SevenNet-l3i5 (machine-learned potential) run on SnSiO4 (Cmmm) finished: atomic volume = 10.1 Å³/atom
DFT-PBEsol run on HfNbN2 (P2/m, No. 10) finished: atomic volume = 10.9 Å³/atom